Computed values

free pair of neutral argon and tin atoms, lowest-energy state found, ratio of the interatomic potential to the unscreened nuclear repulsion by scalar-relativistic r2SCAN (remark: not checked against measurements) → screening function (0.25 Å apart) 0.181, screening function (0.3 Å apart) 0.145, screening function (0.35 Å apart) 0.115, screening function (0.4 Å apart) 0.0921, screening function (0.45 Å apart) 0.0753, screening function (0.5 Å apart) 0.0625
an isolated pair of neutral Rb and Os atoms, lowest electronic state found, the interaction energy over the bare nuclei's repulsion by scalar-relativistic r2SCAN (remark: not checked against measurements; lacks spin-orbit coupling, which matters here) → screening function (1.1 Å apart) 0.00390, screening function (1.2 Å apart) 0.00271, screening function (1.3 Å apart) 0.00188, screening function (1.4 Å apart) 0.00130, screening function (1.5 Å apart) 0.000890, screening function (1.6 Å apart) 0.000591
free pair of neutral boron and scandium atoms, lowest-energy state found, ratio of the interatomic potential to the unscreened nuclear repulsion by scalar-relativistic r2SCAN (remark: not checked against measurements) → screening function (0.8 Å apart) 0.0316, screening function (0.9 Å apart) 0.0204, screening function (1 Å apart) 0.0130, screening function (1.1 Å apart) 0.00839, screening function (1.2 Å apart) 0.00541, screening function (1.3 Å apart) 0.00332
free pair of neutral calcium and iridium atoms, lowest-energy state found, ratio of the interatomic potential to the unscreened nuclear repulsion by scalar-relativistic r2SCAN (remark: not checked against measurements; lacks spin-orbit coupling, which matters here) → screening function (1.6 Å apart) 0.000247, screening function (1.8 Å apart) -8.53e-05, screening function (2 Å apart) -0.000226
free pair of neutral sulfur and platinum atoms, lowest-energy state found, ratio of the interatomic potential to the unscreened nuclear repulsion by scalar-relativistic r2SCAN (remark: not checked against measurements; lacks spin-orbit coupling, which matters here) → screening function (1.6 Å apart) 0.000100, screening function (1.8 Å apart) -0.000359, screening function (2 Å apart) -0.000526
an isolated pair of neutral Li and Mn atoms, lowest electronic state found, the interaction energy over the bare nuclei's repulsion by scalar-relativistic r2SCAN (remark: not checked against measurements) → screening function (0.07 Å apart) 0.611, screening function (0.1 Å apart) 0.515, screening function (0.125 Å apart) 0.453, screening function (0.15 Å apart) 0.402, screening function (0.2 Å apart) 0.318, screening function (0.25 Å apart) 0.249
free pair of neutral lithium and tungsten atoms, lowest-energy state found, ratio of the interatomic potential to the unscreened nuclear repulsion by scalar-relativistic r2SCAN (remark: not checked against measurements) → screening function (0.4 Å apart) 0.0872, screening function (0.45 Å apart) 0.0704, screening function (0.5 Å apart) 0.0571, screening function (0.6 Å apart) 0.0386
free pair of neutral selenium and rubidium atoms, lowest-energy state found, ratio of the interatomic potential to the unscreened nuclear repulsion by scalar-relativistic r2SCAN (remark: not checked against measurements) → screening function (1.3 Å apart) 0.00362, screening function (1.4 Å apart) 0.00263, screening function (1.5 Å apart) 0.00193, screening function (1.6 Å apart) 0.00141, screening function (1.8 Å apart) 0.000691, screening function (2 Å apart) 0.000247
an isolated pair of neutral Se and Sb atoms, lowest electronic state found, the interaction energy over the bare nuclei's repulsion by scalar-relativistic r2SCAN (remark: not checked against measurements) → screening function (0.3 Å apart) 0.124, screening function (0.35 Å apart) 0.0981, screening function (0.4 Å apart) 0.0791, screening function (0.45 Å apart) 0.0626, screening function (0.5 Å apart) 0.0503, screening function (0.6 Å apart) 0.0341
free pair of neutral krypton and ruthenium atoms, lowest-energy state found, ratio of the interatomic potential to the unscreened nuclear repulsion by scalar-relativistic r2SCAN (remark: not checked against measurements) → screening function (0.8 Å apart) 0.0168, screening function (0.9 Å apart) 0.0119, screening function (1 Å apart) 0.00833, screening function (1.1 Å apart) 0.00582, screening function (1.2 Å apart) 0.00406, screening function (1.3 Å apart) 0.00286
an isolated pair of neutral Mo and Au atoms, lowest electronic state found, the interaction energy over the bare nuclei's repulsion by scalar-relativistic r2SCAN (remark: not checked against measurements) → screening function (2.4 Å apart) -0.000109
free pair of neutral beryllium and bromine atoms, lowest-energy state found, ratio of the interatomic potential to the unscreened nuclear repulsion by scalar-relativistic r2SCAN (remark: not checked against measurements) → screening function (0.1 Å apart) 0.484, screening function (0.125 Å apart) 0.419, screening function (0.15 Å apart) 0.363, screening function (0.2 Å apart) 0.277, screening function (0.25 Å apart) 0.218, screening function (0.3 Å apart) 0.178
free pair of neutral nitrogen and hafnium atoms, lowest-energy state found, ratio of the interatomic potential to the unscreened nuclear repulsion by scalar-relativistic r2SCAN (remark: not checked against measurements) → screening function (0.5 Å apart) 0.0517, screening function (0.6 Å apart) 0.0341, screening function (0.7 Å apart) 0.0223
free pair of neutral strontium and hafnium atoms, lowest-energy state found, ratio of the interatomic potential to the unscreened nuclear repulsion by scalar-relativistic r2SCAN (remark: not checked against measurements; lacks spin-orbit coupling, which matters here) → screening function (1.8 Å apart) 0.000397, screening function (2 Å apart) 0.000194, screening function (2.2 Å apart) 8.75e-05, screening function (2.4 Å apart) 3.1e-05, screening function (2.6 Å apart) -4.45e-06, screening function (2.8 Å apart) -2.93e-05
free pair of neutral carbon and antimony atoms, lowest-energy state found, ratio of the interatomic potential to the unscreened nuclear repulsion by scalar-relativistic r2SCAN (remark: not checked against measurements; the basis may hold a barely bound electron too tightly) → screening function (0.15 Å apart) 0.342
an isolated pair of neutral Sr and La atoms, lowest electronic state found, the interaction energy over the bare nuclei's repulsion by scalar-relativistic r2SCAN (remark: not checked against measurements; r2SCAN's free La atom has a configuration that isn't the lowest in CCSD(T)) → screening function (1.8 Å apart) 0.000823, screening function (2 Å apart) 0.000421, screening function (2.2 Å apart) 0.000200, screening function (2.4 Å apart) 8.4e-05, screening function (2.6 Å apart) 1.97e-05, screening function (2.8 Å apart) -2.4e-05
free pair of neutral magnesium and vanadium atoms, lowest-energy state found, ratio of the interatomic potential to the unscreened nuclear repulsion by scalar-relativistic r2SCAN (remark: not checked against measurements; r2SCAN's free V atom has a configuration that isn't the lowest in CCSD(T)) → screening function (0.8 Å apart) 0.0299, screening function (0.9 Å apart) 0.0226, screening function (1 Å apart) 0.0163, screening function (1.1 Å apart) 0.0117, screening function (1.2 Å apart) 0.00837, screening function (1.3 Å apart) 0.00611
pair of neutral Re atoms in vacuum, lowest-energy state found, ratio of the interatomic potential to the unscreened nuclear repulsion by scalar-relativistic r2SCAN (remark: not checked against measurements) → screening function (1 Å apart) 0.00341
free pair of neutral lanthanum and iridium atoms, lowest-energy state found, ratio of the interatomic potential to the unscreened nuclear repulsion by scalar-relativistic r2SCAN (remark: not checked against measurements; r2SCAN's free La atom has a configuration that isn't the lowest in ωB97M-V; lacks spin-orbit coupling, which matters here) → screening function (1.1 Å apart) 0.00338, screening function (1.2 Å apart) 0.00223, screening function (1.3 Å apart) 0.00144, screening function (1.4 Å apart) 0.000892, screening function (1.5 Å apart) 0.000509, screening function (1.6 Å apart) 0.000242
free pair of neutral magnesium and tungsten atoms, lowest-energy state found, ratio of the interatomic potential to the unscreened nuclear repulsion by scalar-relativistic r2SCAN (remark: not checked against measurements; lacks spin-orbit coupling, which matters here) → screening function (1.5 Å apart) 0.00177, screening function (1.6 Å apart) 0.00137, screening function (1.8 Å apart) 0.000777, screening function (2 Å apart) 0.000360, screening function (2.2 Å apart) 9.47e-05, screening function (2.4 Å apart) -6.29e-05
free pair of neutral vanadium and lead atoms, lowest-energy state found, ratio of the interatomic potential to the unscreened nuclear repulsion by scalar-relativistic r2SCAN (remark: not checked against measurements) → screening function (0.7 Å apart) 0.0200, screening function (0.8 Å apart) 0.0137, screening function (0.9 Å apart) 0.00967
free pair of neutral silicon and arsenic atoms, lowest-energy state found, ratio of the interatomic potential to the unscreened nuclear repulsion by scalar-relativistic r2SCAN (remark: not checked against measurements) → screening function (1.8 Å apart) -0.000560, screening function (2 Å apart) -0.000976
free pair of neutral beryllium and xenon atoms, lowest-energy state found, ratio of the interatomic potential to the unscreened nuclear repulsion by scalar-relativistic r2SCAN (remark: not checked against measurements) → screening function (0.125 Å apart) 0.396, screening function (0.15 Å apart) 0.347, screening function (0.2 Å apart) 0.273, screening function (0.25 Å apart) 0.215, screening function (0.3 Å apart) 0.170, screening function (0.35 Å apart) 0.139
free pair of neutral scandium and arsenic atoms, lowest-energy state found, ratio of the interatomic potential to the unscreened nuclear repulsion by scalar-relativistic r2SCAN (remark: not checked against measurements) → screening function (0.25 Å apart) 0.190, screening function (0.3 Å apart) 0.148, screening function (0.35 Å apart) 0.119, screening function (0.4 Å apart) 0.0974, screening function (0.45 Å apart) 0.0777, screening function (0.5 Å apart) 0.0616